{"formula": "thermal ALD of CuAl2 on Al-terminated θ-CuAl2(001) from Cu(hfac)(cod), then Al(CH3)3", "case": "doses: 10 Pa for 2 s then 100 Pa for 10 s, with 5 s purges, cod: 1,5-cyclooctadiene, hfac: hexafluoroacetylacetonate", "xc": "a mean-field microkinetic model on r²SCAN+rVV10//rev-vdW-DF2 (worse than guessing on published processes)", "remark": "this model missed its lab check; the precursor already loosens a ligand as it lands; the model has no sink for the precursor's carbon, so any that stays limits growth; saturation is unsure, as dense layers rebuild the surface; no growth of CuAl2, with solid C favoured; that may be false, as this functional puts deposition too far uphill", "net Al growth per cycle (200 °C) [atoms/nm²]": 0.00, "net Cu growth per cycle (200 °C) [atoms/nm²]": 0.00}
{"formula": "thermal ALD of Ni2Al3 on Al-terminated Ni2Al3(10-11) from Ni(dmap)2, then Al(CH3)3", "case": "doses: 10 Pa for 2 s then 100 Pa for 10 s, with 5 s purges, dmap: 1-dimethylamino-2-propoxide", "xc": "a mean-field microkinetic model on RPBE//rev-vdW-DF2 (worse than guessing on published processes)", "remark": "this model missed its lab check; growth from the precursor alone may be false; the precursor already loosens a ligand as it lands; the model has no sink for the precursor's carbon, so any that stays limits growth; saturation is unsure, as dense layers rebuild the surface; no growth of Ni2Al3, with solid Al2O3 favoured; that may be false, as this functional puts deposition too far uphill", "net Al growth per cycle (100 °C) [atoms/nm²]": 0.00, "net Ni growth per cycle (100 °C) [atoms/nm²]": 0.00}